First-principles data

TaNiOs (012) surface (space group Pnma, No. 62), no spin by r2SCAN => work function 4.5 eV
YRh3Bi2 (0001) surface (space group P6/mmm, No. 191) by r2SCAN+rVV10 => work function 4.1 eV
FeNi2 (031) surface (space group Immm, No. 71) by r2SCAN => work function 4.9 eV
Co3P (space group P4/nmm), (102) surface by PBEsol => work function 4.6 eV
Pt2Ga (space group Fm-3m), (110) surface by r2SCAN => work function 5.1 eV
NiPdSi (20-21) surface (space group P-62m, No. 189), no spin by r2SCAN => work function 4.8 eV
HfTi2Nb4 (02-27) surface (space group R-3m, No. 166) by r2SCAN => work function 3.5 eV
stumpflite (PtSb), (11-20) surface plane by r2SCAN => work function 4.7 eV
ScIrAl (021) surface (space group Cmcm, No. 63) by r2SCAN => work function 3.4 eV
YInSn2 (110) surface (space group P4/mmm, No. 123) by PBEsol => work function 4.0 eV
TiCuGe (013) surface (space group Pnma, No. 62) by r2SCAN+rVV10 => work function 4.4 eV
TaIrB2 (11-21) surface (space group P-6m2, No. 187) by PBEsol => work function 4.3 eV
LaRuSn3 (211) surface (space group Pm-3n, No. 223) by r2SCAN => work function 4.0 eV
HfTi2N3 (010) surface (space group Immm, No. 71) by r2SCAN => work function 2.5 eV
HfZrAlSi (110) surface (space group Amm2, No. 38) by PBEsol => work function 4.3 eV
V2Mn5Co2Al3 (116) surface (space group I-4m2, No. 119) by r2SCAN => work function 4.7 eV
cubic dititanium carbide (111) surface by r2SCAN => work function 4.6 eV
D03 Fe3Ni (311) surface by r2SCAN => work function 4.1 eV
Ta9WGa6C2 (11-20) surface (space group P312, No. 149) by r2SCAN => work function 4.7 eV
Ca4Ta3NbN8 (space group P2/m), (141) surface by r2SCAN => work function 1.7 eV
ScPtAl (space group Cmcm), (011) surface by r2SCAN+rVV10 => work function 4.0 eV
MoTc4Si3 (space group C2/m), (112) surface by r2SCAN => work function 4.6 eV
Sr3LaO4 (101) surface (space group I4/mmm, No. 139) by r2SCAN => work function 2.8 eV
PaNi3 (10-12) surface (space group P6_3/mmc, No. 194), no spin by r2SCAN => work function 4.1 eV
Sc2NiCu (110) surface (space group Fm-3m, No. 225), no spin by r2SCAN+rVV10 => work function 3.6 eV
CaRhIn2 (170) surface (space group Cmcm, No. 63) by r2SCAN => work function 3.3 eV
Bi2As (space group Imma), (010) surface by r2SCAN+rVV10 => work function 3.9 eV
Cu7Be6 (100) surface (space group P4/m, No. 83) by r2SCAN => work function 4.8 eV
Sc2Cd2O (space group Fd-3m), (211) surface by r2SCAN+rVV10 => work function 3.2 eV
TaMn (211) surface (space group Pm-3m, No. 221), no spin by r2SCAN => work function 3.8 eV
VFe5AlSi3 (11-20) surface (space group R3m, No. 160), no spin by r2SCAN => work function 4.9 eV
Co5Ge2B (100) surface (space group I4/mcm, No. 140) by r2SCAN => work function 4.8 eV